1. isolated HfO2(110) slab of 5 cation layers cleaved from the bulk polar orthorhombic Pmn21 phase, each surface loses 2 O per 47 Å² cell and gains 2 F per O lost, hkl referred to a 3.4 × 5.1 × 3.8 Å cell: r²SCAN+rVV10 (remark: not checked against measurements) surface stress component parallel to the 7.23 Å lattice vector (positive = tensile) 1.54 N/m, surface stress component perpendicular to the 7.23 Å axis (positive in tension) 2.08 N/m, magnitude of the surface shear stress along the 7.23 Å cell edge 0.53 N/m